Computed values

According to PET-OMAD-S (machine-learned potential), Ti3Te [Pm-3m] has a volume of 17.0 Å³/atom. According to WC, B3 magnesium selenide ([001]–[110] shear strain: +2.4%) has a strain energy of 1.034 meV atom⁻¹ and a σ_shear of 0.528 GPa. According to MACE-MPA-0+D3(BJ) (machine-learned potential), TiZr2S3Se3 [No. 156] has a volume of 22.3 Å³/atom. According to PBEsol, Ba4Pb2BiAsSb2 [No. 6] has a ΔE_f of -0.73 eV atom⁻¹.